Computed values

C4H12B10O4 (P-1) by r2SCAN+rVV10 => ΔHf -0.39 eV atom⁻¹
C18H8F6N2 (P21/c) by r2SCAN+rVV10 => ΔHf -0.33 eV atom⁻¹
Ir1 La2 Ni3 Si4 (P4mm) by r2SCAN => ΔHf -0.83 eV atom⁻¹
Y6Ir5Cu (Immm) by r2SCAN => ΔHf -0.79 eV atom⁻¹
Mn2Cu4InSn (R-3m) by r2SCAN => ΔHf -0.03 eV atom⁻¹
C8H10N2O7S (P-1) by r2SCAN+rVV10 => ΔHf -0.62 eV atom⁻¹
K1 Na3 O12 Pa4 (Im-3) by r2SCAN => ΔHf -3.32 eV atom⁻¹
Na3DyBi2Se6 (C2/m) by r2SCAN+rVV10 => ΔHf -1.24 eV atom⁻¹
Ir3 Mg2 Nb1 (Cmmm) by r2SCAN => ΔHf -0.58 eV atom⁻¹
Co6 Fe1 Si3 (P21/m) by r2SCAN => ΔHf -0.29 eV atom⁻¹
C9H9BrO3 (P21) by r2SCAN+rVV10 => ΔHf -0.30 eV atom⁻¹
Sc4CoGe8 (Pmm2) by r2SCAN => ΔHf -0.54 eV atom⁻¹
Bi2 Cs1 K1 Mg2 (P4mm) by r2SCAN+rVV10 => ΔHf -0.62 eV atom⁻¹
Ag3 Ca2 Sr1 (P4/mmm) by r2SCAN => ΔHf -0.26 eV atom⁻¹
Al4 Pt4 Sc3 (Immm) by r2SCAN => ΔHf -1.13 eV atom⁻¹
Cs2OsBr2F4 (Fmmm) by r2SCAN+rVV10 => ΔHf -2.07 eV atom⁻¹
As4 K6 Nb1 Tl1 (Pnma) by r2SCAN+rVV10 => ΔHf -0.63 eV atom⁻¹
Ca1 Ni2 Zn9 (I41/amd) by r2SCAN => ΔHf -0.24 eV atom⁻¹
Cl6 Hg1 Rb1 Tl1 (P312) by r2SCAN+rVV10 => ΔHf -1.22 eV atom⁻¹
C3 W2 Y2 (C2/m) by r2SCAN => ΔHf -0.43 eV atom⁻¹
Y2SiTe (R3m) by r2SCAN+rVV10 => ΔHf -1.23 eV atom⁻¹
Cl4 Cs1 Hg1 Li1 (P21/m) by r2SCAN+rVV10 => ΔHf -1.62 eV atom⁻¹
Ag1 Al5 (P-3m1) by r2SCAN => ΔHf 0.00 eV atom⁻¹
Ni3 Pd3 Pt1 (R-3) by r2SCAN => ΔHf -0.02 eV atom⁻¹
Sc4Rh3Cu (P4/mmm) by r2SCAN => ΔHf -0.87 eV atom⁻¹
CdF4 (C2/m) by r2SCAN+rVV10 => ΔHf -1.48 eV atom⁻¹
ScZr2In3 (Cmmm) by r2SCAN => ΔHf -0.46 eV atom⁻¹
F6 Ga1 In2 Tl1 (R-3) by r2SCAN => ΔHf -2.29 eV atom⁻¹
Ga1 Nb5 Sb2 (I4/mcm) by r2SCAN => ΔHf -0.39 eV atom⁻¹
Ca1 Ga8 Ni4 (I4/mmm) by r2SCAN => ΔHf -0.39 eV atom⁻¹
Cd1 Cs2 F5 (P4/mmm) by r2SCAN => ΔHf -2.44 eV atom⁻¹
Ag1 Cl3 Li2 (Fdd2) by r2SCAN => ΔHf -1.58 eV atom⁻¹